Calculated properties

When HfP2S7 (space group Fddd) is calculated with r2SCAN+rVV10, the shear modulus is 14.9 GPa, the Young's modulus (Y) is 35.7 GPa, the ν is 0.20, the D_calc is 3.25 g cm⁻³, the bulk modulus is 18.1 GPa and the AU is 1.3. When ZnZr4 (space group I4/m, No. 87) is calculated with DFT-r2SCAN, the shear modulus is 35.3 GPa, the Young's modulus (Y) is 93.8 GPa, the ν is 0.33, the D_calc is 6.70 g cm⁻³, the bulk modulus is 91.4 GPa and the AU is 1.1. When VCa2O3 (space group Immm, No. 71) is calculated with r2SCAN+U, the shear modulus is 89.3 GPa, the Young's modulus (Y) is 219 GPa, the ν is 0.23, the D_calc is 4.01 g cm⁻³, the bulk modulus is 134 GPa and the AU is 0.21. When GaTaO4 (space group Pna21) is calculated with DFT-r2SCAN, the shear modulus is 86.5 GPa, the Young's modulus (Y) is 229 GPa, the ν is 0.32, the D_calc is 8.18 g cm⁻³, the bulk modulus is 213 GPa and the AU is 0.15. We ran DFT-r2SCAN on BaMg9Pd3 (space group C2/m) and found that its shear modulus is 19.2 GPa, its Young's modulus (Y) is 51.1 GPa, its ν is 0.33, its D_calc is 4.03 g cm⁻³, its bulk modulus is 48.9 GPa and its AU is 1.9. When CrNdOS2 (space group C2/m, No. 12) is calculated with DFT-r2SCAN, the shear modulus is 63.3 GPa, the Young's modulus (Y) is 161 GPa, the ν is 0.27, the D_calc is 5.44 g cm⁻³, the bulk modulus is 115 GPa and the AU is 0.07. We ran r2SCAN+rVV10 on C10H16MnO9S (space group P21, No. 4) and found that its shear modulus is 6.3 GPa, its Young's modulus (Y) is 17.2 GPa, its ν is 0.36, its D_calc is 1.83 g cm⁻³, its bulk modulus is 20.5 GPa and its AU is 4.4. We ran DFT-r2SCAN on PtPd3Ca2Ge4 (space group P-4m2, No. 115) and found that its shear modulus is 24.4 GPa, its Young's modulus (Y) is 67.8 GPa, its ν is 0.39, its D_calc is 7.83 g cm⁻³, its bulk modulus is 99.1 GPa and its AU is 1.3.